First-principles data

Formula  Case  Theory  Remark  Adsorbate-induced vacuum level shift relative to the adsorbate-free surface [eV]
dehydrated a-SiO2 surface carrying free OH groups (1.4 per nm²) alongside strained, exposed Si atoms  reacted SiH3(NMe2) (split into C2H8NSi (on O) and H (on Si)), surface coverage 0.69 nm⁻²  r2SCAN on r2SCAN+rVV10 geometries  one small patch, and a learned potential made the glass; the surface is metastable, as it has a lower form; other products may be lower  -0.40